DFT results

Compound & Theory & Remark & Harmonic free energy of adsorption at 10 Pa (200 °C) [eV] & Harmonic free energy of adsorption at 10 Pa (300 °C) [eV] & Harmonic free energy of adsorption at 10 Pa (400 °C) [eV] \\
\hline
HCl adsorbed on Si-terminated NbSi2(10-12) & optB88-vdW//rev-vdW-DF2 & the same calculation in rev-vdW-DF2 missed its lab check on binding energies & 0.68 & 0.87 & 1.06 \\
SiH$_{2}$Cl$_{2}$(ads) on Mo(110) & optB88-vdW//rev-vdW-DF2 & the same calculation in rev-vdW-DF2 missed its lab check on binding energies; some starts fell apart, so it may be short-lived & -1.22 & -0.97 & -0.72 \\
atomic fluorine on the aluminum-terminated (110) face of γ-TiAl & optB88-vdW//rev-vdW-DF2 & the same calculation in rev-vdW-DF2 missed its lab check on binding energies & -4.35 & -4.15 & -3.94 \\
SiCl$_{3}$CH$_{3}$ adsorbed on the Si-terminated (112) surface of tetragonal WSi$_{2}$ & rev-vdW-DF2 & this method missed its lab check on binding energies & 0.77 & 1.01 & 1.24 \\